DFT results

## rhombohedral BaCa2Mg2In2 in R-3m, Pb substituting for In (PbIn), substitution level 1/8
MS0 results
density of states within about 0.4 eV of the Fermi energy: 0.507 states/eV per atom

## orthorhombic Ir3Rh5 in Pmm2, neutral missing Ir atom (VIr) (site 1 of 2), 32-atom cell, Rh-rich growth conditions
r2SCAN+D3(BJ)+SOC results
remark: doubtful: it includes the strain energy of another functional's geometry
formation energy: 2.13 eV

## tetragonal Cr3B2 in P4/mbm, neutral missing B atom (VB), 30 atoms/cell
HISS results
density of states within about 0.4 eV of the Fermi energy: 0.371 states/eV per atom

## orthorhombic Cd4S3Se in Pmn21, Pb substituting for Cd (PbCd) (site 1 of 3), substitution level 1/16
PET-MAD-S 1.6 (machine-learned potential) results
ΔE_sub: 0.86 eV

## Ru2Si, (010) film, about 8 Å thick, with W for the outermost Ru
optB88-vdW results
E_vac − EF: 4.72 eV

## In2Ga2S3Se in R3m, neutral S-on-In antisite (site 2 of 2), 32-atom cell
rVV10 results
calculated largest energy gap near the Fermi level: 0.205 eV
calculated E_LUMO − E_HOMO: 0.024 eV

## tetragonal Ir2PdSi2(1 0 0) surface in P4/mbm, thickness t = 10.5 Å
HSE06 hybrid DFT results
remark: doubtful: it includes the strain energy of another functional's geometry
surface energy γ: 2.32 J/m2

## orthorhombic V6AlFeN2 in Amm2
r2SCAN meta-GGA results
incompressibility: 226 GPa

## orthorhombic sodium sulfhydrate in Pmc21
GW (G0W0@HSE06) results
589 nm reflectivity: 5.086 %
refractive index at a wavelength of 589 nm: 1.582
extinction coefficient at 589 nm: 0.000
refractive index at a wavelength of 193 nm: 1.908
extinction coefficient at 193 nm: 0.138

## Sr2GeO4 in P21/c, In substituting for Sr (8-fold site), 1 in 8
r2SCAN meta-GGA results
ΔE_sub: 5.50 eV

## tetragonal NaMg2AlSe4(1 0 0) surface in I-42m, thickness t = 9.4 Å
BLYP+D3 results
IP: 5.02 eV

## Ta2GaC MAX phase in P63/mmc, Co substituting for Ta (CoTa), substitution level 1/16
r2SCAN+rVV10 results
ΔE_sub: 2.29 eV

## vanadium aluminium carbide, thin film exposing the (11-20) face, ~7 Å thick, indexed on the ordered crystal's axes, outermost Al replaced by Si
HISS results
density of states within about 0.2 eV of the Fermi energy: 0.287 states/eV per atom

## tetragonal Y3AuZn2 in P4/mmm
OFR2 results
calculated energy band gap: 0.00 eV

## hexagonal Pt2BiSb in P-6m2, neutral antisite Bi on the Sb sublattice (BiSb), 32 atoms/cell
AM05 results
density of states within about 0.4 eV of the Fermi energy: 0.495 states/eV per atom

## monoclinic Fe4Si5Ge3 in C2
r2SCAN meta-GGA results
mean bond length at the Ge site for 3-fold coordination: 2.287 Å
mean bond length at the Si site for 3-fold coordination: 2.242 Å

## hexagonal In3AlO6 in P-6m2
r2SCAN meta-GGA results
calculated largest energy gap near the Fermi level: 1.765 eV
calculated E_LUMO − E_HOMO: 1.765 eV

## tetragonal Y4RuPt3 in P4/mmm
DFT (PBEsol) results
elastic modulus C33: 180.0 GPa
elastic modulus C44: 44.31 GPa
Poisson's ratio (Voigt–Reuss–Hill average): 0.339
longitudinal wave velocity of the polycrystalline aggregate: 4.145 km s⁻¹
aggregate shear-wave velocity VS: 2.046 km s⁻¹
θD^el: 251.5 K

## rhombohedral Pt2PdNi4 in R3m
EAM (force field) results
lowest zone-center optical phonon frequency (negative if imaginary): 41.29 cm-1

## monoclinic Cu2CdSiS2Se2 in C2, Zn substituting for Cd (ZnCd), substitution level 1/4
DD-r2SCANH results
calculated largest energy gap near the Fermi level: 2.012 eV
calculated E_LUMO − E_HOMO: 2.012 eV

## orthorhombic MgZnGa2Al2O8 in Imm2
vdW-DF-cx results
ΔH_mix relative to ZnGaAlO4 (Imma) and MgGaAlO4 (Imma): -1.350 meV atom⁻¹

## tetragonal Ac4Cd4AsP3O4 in I4mm
r2SCAN meta-GGA results
ρ_calc: 7.662 g/cm3
mean nearest-neighbor separation: 2.594 Å
lattice parameter along the a axis: 6.053 Å
cell length c: 18.81 Å
mean bond length at the P site for 4-fold coordination: 2.701 Å
mean bond length at the As site for 4-fold coordination: 2.764 Å

## tetragonal SnGe5Si2 in I-4, Sb substituting for Sn (SbSn), substitution level 1/5
DFT (PBEsol) results
ΔE_sub: 0.63 eV

## monoclinic HfTa2WC4 in Cm
vdW-DF2 results
density of states within about 0.4 eV of the Fermi energy: 0.352 states/eV per atom

## monoclinic Pb4SSe3 in P21/m
HSE06 hybrid DFT results
lattice parameter along the a axis: 8.651 Å
lattice constant b: 4.324 Å
cell length c: 12.27 Å

## tetragonal ScHfZr2 in P4/mmm, neutral antisite Zr on the Hf sublattice (ZrHf), 32 atoms per supercell, pure elements as reference
MACE-MPA-0 (machine-learned potential) results
formation energy: -0.06 eV

## orthorhombic ZnIn2SiN4 in Fmm2
HSEsol results
calculated energy band gap: 2.08 eV

## rhombohedral LiLuTe2(11-20) surface in R-3m, thickness t = 14.7 Å
HSE06 hybrid DFT results
conduction band minimum below the vacuum level: 3.46 eV

## tetragonal Ca2Au3Ga4Al in P-4m2, neutral missing Ga atom (VGa) (site 1 of 3), 30 atoms/cell
r2SCAN+rVV10 results
density of states within about 0.4 eV of the Fermi energy: 0.397 states/eV per atom

## Pb4CdTeS4 in Immm
LMBJ results
remark: doubtful
effective mass of electrons: 0.25 m_0

## cubic YScAgZn(1 1 0) surface in F-43m, thickness t = 9.8 Å
TASK results
density of states within about 0.2 eV of the Fermi energy: 0.503 states/eV per atom

## monoclinic MgCdZn3Te5 in Cm
PET-OMAD-S (machine-learned potential) results
ΔEf: -0.47 eV atom⁻¹